V4TiNbGa4 (space group P4/m) | PET-MAD-S 1.6 (machine-learned potential) | energy of formation: -0.28 eV per atom
HgBe3Te4 (space group #215) | HSE06 hybrid DFT | computed band gap: 1.70 eV
Ca4Au5Si3 (space group Cm) | HSE06 hybrid DFT | density of states within about 0.4 eV of the Fermi level: 0.254 states/eV per atom
Cu2Au8Mn, (110) film, with a thickness of about 8 Å, orientation given in the ordered crystal's own axes | r2SCAN meta-GGA | net moment: 0.41 μB per atom
ordered Ge0.375Sn0.375Si0.25 (space group #8) | DFT-LDA (remark: doubtful: it includes the strain energy of another functional's geometry) | energy of mixing from Ge3Si5 and Ge3Sn5 in the I-42m structure: 33.28 meV/atom
In2AgNi3 (space group #187), silicon-for-indium substitution (6-fold site), 1 out of 12 | HISS | density of states within about 0.4 eV of the Fermi level: 0.368 states/eV per atom
Li2TeI6 (space group #148), sheet, 1L nanosheet | rVV10 | cleavage energy: 0.28 J/m²
InZnHf4C2 (space group #187) | PET-MAD-S 1.6 (machine-learned potential) | lowest optical phonon at the zone centre (negative if imaginary): 40.49 cm⁻¹
ordered Co3Al2.5Ga1.5 (space group #6) | N12 | density of states within about 0.4 eV of the Fermi level: 0.695 states/eV per atom
Ti2La3N6, (101) film, with a thickness of about 8 Å, orientation given in the ordered crystal's own axes | GGA-PBEsol | lattice constant a: 3.924 Å | lattice constant b: 20.62 Å | mean distance to the nearest neighbour: 2.082 Å | height between the outermost atoms: 7.155 Å
Zr2TiSiO8 (space group Pm) | HSE06 hybrid DFT (remark: doubtful: the cell and its end members may not have kept one structure) | energy of mixing from ZrTiO4 and ZrSiO4 in the Pmn21 structure: 0.562 meV/atom
hexagonal perovskite Ta4Ba5O15, bismuth-for-tantalum substitution (3-fold site), 1 out of 4 | HSE06 hybrid DFT (remark: doubtful: it includes the strain energy of another functional's geometry) | substitution energy: 8.93 eV
BaPd2Ag4 (space group I4/mmm), (100) surface, 10.5 Å film | SG4 | density of states within about 0.2 eV of the Fermi level: 0.372 states/eV per atom
Re2SSeTe2 (space group #2) | r2SCAN meta-GGA | hole mass (harmonic mean over directions): 0.581 m_e
Al2AgMn (space group #123), (110) slab, d_slab = 7.9 Å | DFT-LDA | work function: 4.58 eV
trirutile-type Ta2MgO6, tin-for-tantalum substitution, 1 out of 8 | GGA-PBEsol | substitution energy: 6.31 eV